Computed values

[HSE12] Mn4Co3Ni [I4/mmm], (100) surface, 8.0 Å film: calculated band gap = 0.00 eV